CsMg4Bi3 (space group P4/mmm, no. 123), indium substituting for magnesium, on 1 of 16 sublattice sites by r2SCAN (remark: doubtful: the k-mesh, or the interpolation on it, may be too coarse) => mean distance between the dopant and its 9 nearest neighbours 3.350 Å
Ruddlesden–Popper Sr4Ti3O10, indium substituting for strontium (9-fold site), 25% In doping by r2SCAN (remark: doubtful: the result may have an error that comes from the set-up or the analysis) => mean distance between the dopant and its 9 nearest neighbours 2.728 Å
La3Co3Sb (space group P63/m, no. 176), bismuth substituting for antimony, on 1 of 4 sublattice sites by r2SCAN => mean distance between the dopant and its 9 nearest neighbours 3.515 Å, relative change in mean atomic volume 1.035 %
CsAlTe3 (space group P21/c), Ba substituting for Cs, 1 in 8 by HSE06 => mean distance between the dopant and its 9 nearest neighbours 3.761 Å, relative change in mean atomic volume 1.281 %
Mg13Ag2 (space group P-1, no. 2), copper substituting for silver, on 1 of 6 sublattice sites by r2SCAN => mean distance between the dopant and its 9 nearest neighbours 2.861 Å, relative change in mean atomic volume -0.617 %
ThTl2Au2Te4 (space group C2/m), Cd substituting for Tl, 1 in 8 by PBEsol (remark: doubtful: a label or description may not fit the structure that was computed) => mean distance between the dopant and its 9 nearest neighbours 3.260 Å
Ruddlesden-Popper Ba2ZrO4, tantalum substituting for barium, on 1 of 10 sublattice sites by r2SCAN => mean distance between the dopant and its 9 nearest neighbours 2.662 Å, relative change in mean atomic volume -0.776 %
WSnS2Te2 (space group Cm), Sb substituting for Te (9-fold site), 1 in 12 by r2SCAN+rVV10 => mean distance between the dopant and its 9 nearest neighbours 3.262 Å, relative change in mean atomic volume 3.943 %
Ba2Cu6P3 (space group P-62m, no. 189), calcium substituting for barium, on 1 of 6 sublattice sites by r2SCAN => mean distance between the dopant and its 9 nearest neighbours 3.096 Å, relative change in mean atomic volume -5.944 %